Calculations on a Cu substitutional on Zn (CuZn) in ZnCdSeTe (Pmn2₁) (1 in 8) with PET-OMAD-S (machine-learned potential) yield a ΔE_sub of 1.10 eV.
With SOGGA, we obtain for a Nb substitutional on Sc (NbSc) in rock-salt ScS (Fm3̄m) (1 in 16) (remark: doubtful) a ΔE_sub of 2.63 eV.
With AM05, we obtain for an Au substitutional on Pt (AuPt) in PtMg₂SrSi (I4mm) (1 in 5) (remark: doubtful: it includes the strain energy of another functional's geometry) a ΔE_sub of 0.31 eV.
With LDA, we obtain for an Al substitutional on Ge (AlGe) (10-fold site) in LaGe₅ (Immm) (1 in 20) (remark: doubtful: it includes the strain energy of another functional's geometry) a ΔE_sub of -0.08 eV.
With r²SCAN, we obtain for N substituting for O in MgLa2YO (P4/mmm) (1 in 6) a ΔE_sub of 2.72 eV.
With PBEsol, we obtain for a Sn substitutional on In (SnIn) (site 1 of 2) in InScO₃ (R3) (1 in 8) a ΔE_sub of 1.13 eV.
Calculations on Sc substituting for Ta (next to 12 Co and 4 Ta) in TiTa3Co8 (P-4m2) (1 in 6) with r²SCAN yield a ΔE_sub of -0.27 eV.
With HSE06, we obtain for an Ir substitutional on Mg (IrMg) in double perovskite La₂MgGeO₆ (1 in 4) (remark: doubtful: it includes the strain energy of another functional's geometry) a ΔE_sub of 7.55 eV.